First-principles data

B3LYP-D4/C-PCM with no outer waters predicts that the aqueous [Ag(NO3)2(H2O)2]⁻ ion (roughly seesaw, singlet, ligand bound by 2 O; ligand, in any protonation state: nitrate) has a shortest bond length from Ag to the ligand's O of 2.580 Å, a longest bond length from Ag to the ligand's O of 2.586 Å and a bond length from Ag to water of 2.288 Å.